Calculated properties

Within DFT (PBE), NaCl-type thulium monosulfide is found to have a shear modulus of 44 GPa and a modulus of elasticity of 117 GPa.
PaPS in I4/mmm was studied in r2SCAN+rVV10, where its shear modulus equals 69 GPa and its modulus of elasticity equals 174 GPa.
SrZrSiO5 in C2/c was studied in r2SCAN+rVV10, where its shear modulus equals 50 GPa and its modulus of elasticity equals 131 GPa.
MgPt in P4/mmm was studied in DFT (r2SCAN), where its shear modulus equals 66.6 GPa and its modulus of elasticity equals 172 GPa.
EuCuSi in P63/mmc was studied in DFT (r2SCAN), where its shear modulus equals 38 GPa and its modulus of elasticity equals 97 GPa.
Within DFT (r2SCAN), RbSbTeO6 in Imma is found to have a shear modulus of 89 GPa and a modulus of elasticity of 216 GPa.
MoAl5BC3 in P3m1 was studied in DFT (r2SCAN), where its shear modulus equals 116 GPa and its modulus of elasticity equals 286 GPa.
BeB2O4 in I-4 (without spin polarization) was studied in DFT (r2SCAN), where its shear modulus equals 172 GPa and its modulus of elasticity equals 412 GPa.
GdPdP in P63/mmc was studied in DFT (r2SCAN), where its shear modulus equals 49 GPa and its modulus of elasticity equals 130 GPa.
Within DFT (r2SCAN), moganite (silicon dioxide) is found to have a shear modulus of 29.3 GPa and a modulus of elasticity of 64 GPa. In the lab, SiO2 (amorphous) shows a shear modulus of 30 GPa (288 K, fibre). In the lab, SiO2 (amorphous, vitreous) shows a Young's modulus of 73 GPa (298 K).
Ba3SrB8O16 in P2 was studied in r2SCAN+rVV10, where its shear modulus equals 33 GPa and its modulus of elasticity equals 85 GPa.
Within DFT (PBE), LiScS2 in R-3m is found to have a shear modulus of 35 GPa and a modulus of elasticity of 88 GPa.